Computed values

NiIn5 (I4/mcm), +1.5% biaxial strain in the (001) plane; PET-OMat-S (machine-learned potential); strain energy per atom 1.826 meV atom⁻¹; average in-plane stress (σ_xx + σ_yy)/2 (tensile > 0) 0.834 GPa